With HSE06 on r2SCAN geometries, we obtain for a Ga atom (neighbours O at 1.87, 1.89, 1.93, 1.99 and 2.01 Å; nearest metal Zn at 2.80 Å; 3.84 Å from the defect) at an O vacancy holding one H (charge 0; as H on metal; the missing O was bonded to 2 Ga and 1 Zn; nearest metals Ga at 1.7 Å, Zn at 2.0 Å, Ga at 2.3 Å, Zn at 3.2 Å and Ga at 3.3 Å) in non-crystalline In–Ga–Zn oxide with [In]:[Ga]:[Zn] = 1:3:6 (remark: a learned potential made the glass; this form is never the stable one in HSE06) a s contribution to the local spin moment in the PAW sphere of 0.004 electrons, a p spin population ρp inside the atom's PAW sphere of 0.004 electrons and a d-orbital spin population in the atom's PAW sphere of 0.001 electrons.
With LAK on r2SCAN geometries, we obtain for an In atom (neighbours O at 2.04, 2.07, 2.12, 2.14 and 2.20 Å; nearest metal Ga at 3.15 Å; 3.76 Å from the defect) at an O vacancy holding one H (charge 0; as H on metal; the missing O was bonded to 1 In, 2 Ga and 1 Zn; nearest metals Ga at 1.8 Å, Zn at 2.1 Å, In at 2.3 Å, Ga at 2.4 Å and In at 3.3 Å) in amorphous form of InGaZnO4 (remark: a learned potential made the glass; it may ionize in a larger cell; this form is never the stable one in HSE06) a s contribution to the local spin moment in the PAW sphere of 0.003 electrons, a p spin population ρp inside the atom's PAW sphere of 0.002 electrons and a d-orbital spin population in the atom's PAW sphere of 0.000 electrons.
With LAK on r2SCAN geometries, we obtain for a Ga atom (neighbours O at 1.80, 1.80 and 1.85 Å; nearest metal Ga at 3.18 Å; 1.88 Å from the defect) at an O vacancy with one H 3.7 Å away (charge 0; as H on metal; the missing O was bonded to 3 Ga; the metals nearest to the vacant site are Ga at 1.8 Å, Ga at 1.9 Å, In at 2.7 Å, Ga at 2.9 Å and Ga at 3.8 Å) in amorphous In-Ga mixed oxide with a molar In-to-Ga ratio of 1:2 (remark: a learned potential made the glass; this form is never the stable one in HSE06) a s contribution to the local spin moment in the PAW sphere of 0.012 electrons, a p spin population ρp inside the atom's PAW sphere of 0.019 electrons and a d-orbital spin population in the atom's PAW sphere of 0.009 electrons.
With HSE06 on r2SCAN geometries, we obtain for an O atom (neighbours Ga at 1.90 Å (which has 4 O), Zn at 1.99 Å (3 O), Zn at 2.02 Å (4 O), Zn at 2.12 Å (4 O); 3.71 Å from the defect) at an O vacancy holding one H (charge 0; as H on metal; the missing O was bonded to 2 Ga and 1 Zn; nearest metals Ga at 1.7 Å, Ga at 1.9 Å, Zn at 2.3 Å, Zn at 3.0 Å and Zn at 3.3 Å) in amorphous Ga-Zn mixed oxide with a molar Ga-to-Zn ratio of 1:1 (remark: a learned potential made the glass; it may ionize in a larger cell; this form is never the stable one in HSE06) a s contribution to the local spin moment in the PAW sphere of 0.004 electrons and a p spin population ρp inside the atom's PAW sphere of 0.018 electrons.
With LAK on r2SCAN geometries, we obtain for an O atom (neighbours Zn at 1.86 Å (which has 4 O), Ga at 1.86 Å (5 O), Ga at 1.88 Å (3 O); 3.26 Å from the defect) at an O vacancy holding one H (charge 0; as H on metal; the missing O was bonded to 2 Ga and 1 Zn; nearest metals Ga at 1.8 Å, Ga at 1.9 Å, Zn at 2.1 Å, Zn at 3.5 Å and In at 3.7 Å) in amorphous In-Ga-Zn oxide (In:Ga:Zn = 1:4:1) (remark: a learned potential made the glass; it may ionize in a larger cell; this form is never the stable one in HSE06) a s contribution to the local spin moment in the PAW sphere of 0.008 electrons and a p spin population ρp inside the atom's PAW sphere of 0.055 electrons.
With HSE06 on r2SCAN geometries, we obtain for an O atom (neighbours Zn at 1.88 Å (which has 2 O), Zn at 1.89 Å (4 O), Zn at 1.93 Å (4 O); 3.45 Å from the defect) at an O vacancy holding one H (charge 0; as H on metal; the missing O was bonded to 1 Ga and 3 Zn; nearest metals Ga at 2.0 Å, Zn at 2.0 Å, Zn at 2.5 Å, Zn at 2.5 Å and Zn at 2.8 Å) in amorphous Ga-Zn oxide (Ga:Zn = 1:2) (remark: a learned potential made the glass; this form is never the stable one in HSE06) a s contribution to the local spin moment in the PAW sphere of 0.013 electrons and a p spin population ρp inside the atom's PAW sphere of 0.107 electrons.
With HSE06 on r2SCAN geometries, we obtain for an O atom (neighbours Zn at 1.98 Å (which has 4 O), Ga at 2.04 Å (5 O), In at 2.12 Å (5 O), In at 2.25 Å (6 O); 5.03 Å from the defect) at an O vacancy holding one H (charge 0; as H on metal; the missing O was bonded to 1 In and 2 Ga; nearest metals Ga at 1.7 Å, In at 2.2 Å, Ga at 2.4 Å, Ga at 3.4 Å and Ga at 3.8 Å) in non-crystalline In–Ga–Zn oxide with [In]:[Ga]:[Zn] = 2:3:1 (remark: a learned potential made the glass; this form is never the stable one in HSE06) a s contribution to the local spin moment in the PAW sphere of 0.009 electrons and a p spin population ρp inside the atom's PAW sphere of 0.069 electrons.
Calculations on an H atom (neighbours Ga at 1.57 Å (which has 4 O); nearest O at 2.29 and 2.64 Å) at an O vacancy with one H 3.7 Å away (charge 0; as H on metal; the missing O was bonded to 1 In and 2 Ga; the metals nearest to the vacant site are In at 1.7 Å, Ga at 1.8 Å, In at 2.7 Å, Ga at 2.8 Å and Ga at 3.2 Å) in non-crystalline In–Ga–Zn oxide with [In]:[Ga]:[Zn] = 1:2:1 with LAK on r2SCAN geometries (remark: a learned potential made the glass; it may ionize in a larger cell; this form is never the stable one in HSE06) yield a s contribution to the local spin moment in the PAW sphere of 0.004 electrons.